| formula | case | method | remark | ferroelectric modulation of the electron barrier height (polarisation away from minus towards the electrode) [eV] |
|---|---|---|---|---|
| Pca2_1 Hf$_{0.5}$Zr$_{0.5}$O$_2$(111) ferroelectric capacitor with Pt(111) electrodes under short-circuit boundary conditions | 6 cation planes thick, ordered alloy, fcc Pt strained to fit the film, abrupt single-domain model, polarization counted from cubic fluorite, with 1/2 O removed and 1/2 N added for each outermost cation at its top interface, at the top electrode | LDA on r2SCAN+rVV10 geometries | the same calculation in r2SCAN+rVV10 missed its lab check; an electrode reconstructed; includes any change in the interface's bonding | -0.12 |
| short-circuited Mo(110)/HfO$_2$(001)/Mo(110) capacitor with a polar Pca2_1 film | 8 cation planes thick, bcc Mo strained to fit the film, abrupt single-domain model, polarization counted from cubic fluorite, with 1/2 H added for each outermost cation at its top interface, at the top electrode | TASK on r2SCAN+rVV10 geometries | the same calculation in r2SCAN+rVV10 missed its lab check; includes any change in the interface's bonding | -0.46 |
| zero-bias (short-circuit) wurtzite GaN(0001) capacitor with two RuO$_2$-terminated SrRuO$_3$(001) contacts | film of 8 cation planes, electrodes of cubic perovskite SrRuO$_3$ strained to match it, single polarization domain | PBEsol with a finer k-mesh on r2SCAN+rVV10 geometries | the same calculation in r2SCAN+rVV10 missed its lab check; an electrode reconstructed; an interface reacted; a band edge may be pinned at the Fermi level; includes any change in the interface's bonding | 1.08 |
| wurtzite Al$_{0.67}$Sc$_{0.33}$N(0001) capacitor with short-circuited Pt(111) electrodes | 8 cation planes thick, ordered alloy with zigzag chains of the rarer cation, fcc Pt strained to fit the film, abrupt single-domain model, with W in place of the metal of the electrode's first plane at its top interface, at the bottom electrode | PBEsol with a finer k-mesh on r2SCAN+rVV10 geometries | the same calculation in r2SCAN+rVV10 missed its lab check; an electrode reconstructed; includes any change in the interface's bonding | -0.46 |